DFT results

NiK2Cl5 in P4/mmm by r2SCAN+U+rVV10 → volume 26 Å³ per atom
Cs2LiIrC6N6 in Fm-3m by r2SCAN+rVV10 → net moment 0.0 μB per atom
CoCuF6 in R-3 by DFT-r2SCAN → energy of formation -1.9 eV per atom
Ir2Co2Fe in R3m by DFT-r2SCAN → largest atomic moment 3.09 μB, magnetisation 1.45 T, size of the spin polarisation at Fermi level 46 %, lead of parallel spins over the best other order 4 meV per magnetic atom
TeO2 in Pna21 by DFT-r2SCAN → net moment 0.0 μB per atom
CaZn2P2 in P-3m1 by HSEsol → net moment 0.0 μB per atom
GaTiPt2 in P63/mmc by DFT-r2SCAN → energy of formation -0.9 eV per atom
KReO2F4 in P-421m by r2SCAN+rVV10 → net moment 0.0 μB per atom
NiTeF6 in R-3 by r2SCAN+U → net moment 0.0 μB per atom
FeCl2 in C2/m by r2SCAN+U+rVV10 → spin polarisation of a current along its best direction 0.0 %, largest altermagnetic splitting 0.00 eV, mean altermagnetic splitting 0.000 eV
WFeBaRaO6 in P42/mmc by r2SCAN+U → energy of formation -2.6 eV per atom
Lu2HgTiO6 in R3 by DFT-r2SCAN → volume 13 Å³ per atom
CoMgSr2O6 in Fm-3m by DFT-r2SCAN → volume 11 Å³ per atom
HfBaSiO5 in P-1 by DFT-r2SCAN → net moment 0.0 μB per atom
CdHg3La2 in P6/mmm by DFT-r2SCAN → bulk modulus 55 GPa
PtPd2Ni in I4/mmm by DFT-PBE → net moment 0.5 μB per atom
Tl3NaSe4 in I422 by DFT-r2SCAN → energy of formation -0.5 eV per atom
In2AgLiSe4 in I-4 by r2SCAN+rVV10 → volume 27 Å³ per atom
SnRh3 in Pm-3m by DFT-r2SCAN → calculated band gap 0.0 eV
PtBaF4 in I4/mcm by DFT-HSE06 → calculated least direct gap 4.23 eV
La2CN3Cl in Cmmm by DFT-PBE → density 4.72 g/cm³, energy above competing phases -87 meV/atom, cohesive energy 6.17 eV/atom
BiPbZr6 in F4132 by DFT-r2SCAN → net moment 0.0 μB per atom
PdEuSi in P213 by DFT-r2SCAN → largest atomic moment 6.80 μB, magnetisation 1.22 T, size of the spin polarisation at Fermi level 61 %, lead of parallel spins over the best other order 1 meV per magnetic atom
Rb2NaCrF6 in Fm-3m by r2SCAN with spin-orbit coupling in second variation → orbital moment of the most magnetic atom in r2SCAN -0.025 μB